H at the Ir/TiN coincidence phase boundary with (111) planes facing each other and Ti-terminated TiN, most stable site, one solute atom per 1.02 nm², matched at 16:13 surface cells, rotated by 13.9°, TiN strained by 0.8% and 0.8% / r2SCAN meta-GGA (remark: an idealized interface, with no sites tried inside the TiN) / d_min(H-Ir) at the H solute: 1.76 angstrom / d_min(H-Ti) at the H solute: 1.91 angstrom / Bader partial charge of the H impurity atom: -0.43 e / hydrogen solute atomic volume from Voronoi analysis: 8.8 Å3
one Ir atom on free-standing monolayer 1H-WSe2 with O in place of one Se of the upper face / RPBE on r2SCAN+rVV10 geometries (remark: not checked against measurements; the saddle is unconfirmed) / through-plane migration barrier across the sheet from the deepest site: 2.03 eV
gaseous SiMe3(OPh), name: trimethyl(phenoxy)silane / ωB97M-V without VV10//ωB97X-D3(BJ) / μ_tot: 1.20 D
CH₂CHCH(ads) → C₂H₂(ads) + CH₂(ads) on Cu(111) / optB88-vdW//rev-vdW-DF2 (remark: the same calculation in rev-vdW-DF2 missed its lab check) / Ea from the adsorbed reactant: 1.51 eV
the second intermediate in the aqueous cleavage of the Si-N bond of Si(NHSiH3)(OH)2-NHSiH3 (a cluster model of silicon nitride) by HF, 3 further explicit waters, etchant at 1 mol/L, associative path; at this point: adduct / B3LYP-D4/C-PCM / silicon–nitrogen separation along the bond to the leaving group: 2.034 angstrom / new-bond length d(Si–F): 1.711 angstrom / bond angle between the newly attached and departing groups: 175 degrees
tetragonal (P42/nmc) ZrO₂ doped with 12.5 at.% Te (cation basis), stress-free, one quasi-random Zr28Te4O64 cell / DFT (PBEsol) (remark: the same calculation in r2SCAN+rVV10 missed its lab check) / ΔE relative to the polar Pca2_1 phase: 56.8 meV per formula unit
diamond-cubic Ge [Fd-3m], C on Ge's site next to interstitial H, net spin 1 μB at charge 0 and 0 μB at charge -1, in a metastable form at charge -1 / DD-r2SCAN + one-dimensional multiphonon theory with HSE06 coupling (remark: from an extrapolated curve; other routes probably dominate; such values missed their lab check badly, and real capture can be far faster) / direct multiphonon hole capture cross-section at 300 K, charge state -1: 1.8e-15 cm²
glassy InGaZnO₄, one He atom / r2SCAN on r2SCAN+rVV10 geometries (remark: not checked against measurements; a learned potential made the glass; in some cells the energy may include a settling of the glass) / activation energy for permeation, from the gas phase to the top of the easiest path through the glass (median of 5 cells): 1.63 eV / 5-cell median of the bottleneck energy on the easiest diffusion path through the glass, relative to the most stable site: 1.32 eV
pair of neutral Ga and I atoms in vacuum, lowest electronic state found, relative to the separate atoms / scalar-relativistic r2SCAN (remark: not checked against measurements) / interaction potential at an internuclear distance of 0.3 Å: 9842.7 eV / interaction potential at an internuclear distance of 0.35 Å: 6639.2 eV / interaction potential at an internuclear distance of 0.4 Å: 4681.7 eV / interaction potential at an internuclear distance of 0.45 Å: 3299.5 eV / interaction potential at an internuclear distance of 0.5 Å: 2366.4 eV / interaction potential at an internuclear distance of 0.6 Å: 1317.6 eV
carbon incorporated at one Si lattice site 4.2 Å beneath the TaSi₂(101̄2) surface (Si-terminated) / RPBE on rescaled rev-vdW-DF2 geometries (remark: the same calculation in rev-vdW-DF2 missed its lab check on pure metals) / ΔE_sub for C replacing Si, with μ(C) = E(CH₄, gas) − 2 E(H₂, gas) and μ(Si) = E(solid Si) per atom: 4.56 eV
AlCl₃ on hydroxylated bixbyite In₂O₃(111) with 3.4 bridging OH per nm², coverage 0.56 per nm², intact / RPBE-D3//r2SCAN+rVV10 (remark: not checked against measurements; at best metastable, as a reacted form is lower in r2SCAN+rVV10) / adsorption energy relative to ½ Al₂Cl₆: -2.09 eV
adsorbed (CH₃)₃CN on Si-terminated Mo₅Si₃(110) / r2SCAN+rVV10//rev-vdW-DF2 (remark: the same calculation in rev-vdW-DF2 missed its lab check) / reaction energy to form it from the gases CH₄, NH₃ and H₂: 1.79 eV